Calculated properties

compound	space group	case	theory	remark	¹¹⁹Sn isotropic hyperfine parameter [MHz]	anisotropic ¹¹⁹Sn hyperfine coupling constant b (A∥ = a + 2b) [MHz]
rutile SnO2	P42/mnm	Al on Sn's site next to Ta on Sn's site, charge +1, spin 1/2, about Cs symmetry, nucleus: Sn with 6 O at 2.03 to 2.25 Å, 2.25 Å from the atom with the most spin	HSE06 hybrid DFT	the isotropic part lacks core polarization	80.7	5.61